Task: estimate the ωB97M-V//ωB97X-D3(BJ) result for the complex of In(CH3)Cl2 with Ga(CH3)2Cl formed when InCl3 and Ga(CH3)3 exchange ligands in the gas phase (in the singlet electronic state) (remark: not checked against measurements).
Answer: enthalpy at 298 K with respect to the infinitely separated reactants -166.9 kJ mol⁻¹

Q: What does r2SCAN-D4//ωB97X-D3(BJ) give for the product complex of the gas-phase ligand exchange SiHF3 + AlH3 → SiH2F2 + AlH2F (singlet) (remark: not checked against measurements)?
A: The enthalpy at 298 K with respect to the infinitely separated reactants is -82.4 kJ mol⁻¹.

Q: What does PBE0-D3(BJ)//ωB97X-D3(BJ) give for the product complex of the gas-phase protolysis Nb(CH3O)5 + HCOOH → Nb(CH3O)4(HCOO) + CH3OH (singlet) (remark: not checked against measurements)?
A: The enthalpy at 298 K with respect to the infinitely separated reactants is -105.1 kJ mol⁻¹.

Q: What does ωB97M-V//ωB97X-D3(BJ) give for the reactant complex of the gas-phase oxidative addition MoI4 + Si2H6 → Mo(SiH3)2I4 (triplet) (remark: not checked against measurements)?
A: The enthalpy at 298 K with respect to the infinitely separated reactants is -10.6 kJ mol⁻¹.

Task: estimate the r2SCAN-D4//ωB97X-D3(BJ) result for the complex of SiCl(CH3)3 with Al(CH3)2Cl formed when SiCl2(CH3)2 and Al(CH3)3 exchange ligands in the gas phase (in the singlet electronic state) (remark: not checked against measurements).
Answer: enthalpy at 298 K with respect to the infinitely separated reactants -121.9 kJ mol⁻¹

Q: What does PBE0-D3(BJ)//ωB97X-D3(BJ) give for the reactant complex of the gas-phase reaction Hf(CH3O)3Cp + SiH(OSiH3)3 → HfH(CH3O)3 + Si(OSiH3)3(cyclo[CHCHCHCHCH]) (singlet; second reactant: a molecular model of a hydride; surface modeled: silica) (remark: not checked against measurements)?
A: The enthalpy at 298 K with respect to the infinitely separated reactants is -48.3 kJ mol⁻¹.

Q: What does PW6B95-D3(BJ)//ωB97X-D3(BJ) give for the reactant complex of the gas-phase ligand exchange Ti(N(CH3)2)4 + BCl3 → Ti(N(CH3)2)3Cl + BCl2N(CH3)2 (singlet) (remark: not checked against measurements)?
A: The enthalpy at 298 K with respect to the infinitely separated reactants is -156.1 kJ mol⁻¹.

Task: estimate the PW6B95-D3(BJ)//ωB97X-D3(BJ) result for the reactant complex of the gas-phase abstraction Cu(P(CH3)3)Cp + NH2 → Cu(P(CH2)(CH3)2)Cp + NH3 (2S+1 = 2) (remark: not checked against measurements).
Answer: enthalpy at 298 K with respect to the infinitely separated reactants -92.0 kJ mol⁻¹

Task: estimate the PBE0-D3(BJ)//ωB97X-D3(BJ) result for the product complex of the gas-phase reaction Mo(N(CH3)2)4 + SiH(NH2)3 → MoH(N(CH3)2)3 + Si(NH2)3(N(CH3)2) (singlet; second reactant: a molecular model of a hydride on nitride; surface modeled: silicon nitride) (remark: not checked against measurements).
Answer: enthalpy at 298 K with respect to the infinitely separated reactants -22.5 kJ mol⁻¹

Task: estimate the PBE0-D3(BJ)//ωB97X-D3(BJ) result for the reactant adduct in the vapor-phase ligand-exchange step GeCl(CH3)3 + Al(CH3)3 → Ge(CH3)4 + Al(CH3)2Cl (in the singlet electronic state) (remark: not checked against measurements).
Answer: enthalpy at 298 K with respect to the infinitely separated reactants -43.9 kJ mol⁻¹

Q: What does PW6B95-D3(BJ)//ωB97X-D3(BJ) give for an intermediate species in the vapor-phase ligand exchange of HfCl4 with Ga(CH3)3 producing Hf(CH3)Cl3 and Ga(CH3)2Cl (singlet state, off-pathway, with both old and new bonds present) (remark: not checked against measurements)?
A: The enthalpy at 298 K with respect to the infinitely separated reactants is -44.5 kJ mol⁻¹.

Q: What does r2SCAN-D4//ωB97X-D3(BJ) give for an intermediate species in the vapor-phase ligand exchange of WBr5 with BCl3 producing WBr4Cl and BBrCl2 (doublet, both the original and the newly formed bonds present) (remark: not checked against measurements; strong spin-orbit coupling is left out)?
A: The enthalpy at 298 K with respect to the infinitely separated reactants is 3.8 kJ mol⁻¹.

Q: What does PBE0-D3(BJ)//ωB97X-D3(BJ) give for the HfI4···SiF2 reactant complex on the gas-phase insertion pathway to Hf(SiF2I)I3 (in the singlet electronic state) (remark: not checked against measurements)?
A: The enthalpy at 298 K with respect to the infinitely separated reactants is -35.8 kJ mol⁻¹.

Q: What does ωB97M-V//ωB97X-D3(BJ) give for the reactant complex of the gas-phase addition MoO2Br2 + HCOOH → MoO(HCOO)(OH)Br2 (singlet) (remark: not checked against measurements)?
A: The enthalpy at 298 K with respect to the infinitely separated reactants is -45.6 kJ mol⁻¹.

Q: What does ωB97M-V//ωB97X-D3(BJ) give for the complex of Ta(CH3)Cl4 with Ga(CH3)2Cl formed when TaCl5 and Ga(CH3)3 exchange ligands in the gas phase (in the singlet electronic state) (remark: not checked against measurements)?
A: The enthalpy at 298 K with respect to the infinitely separated reactants is -90.9 kJ mol⁻¹.

Q: What does r2SCAN-D4//ωB97X-D3(BJ) give for the complex of SiH2(CH3)2 with Al(CH3)2Cl formed when SiH2ClCH3 and Al(CH3)3 exchange ligands in the gas phase (in the singlet electronic state) (remark: not checked against measurements)?
A: The enthalpy at 298 K with respect to the infinitely separated reactants is -111.1 kJ mol⁻¹.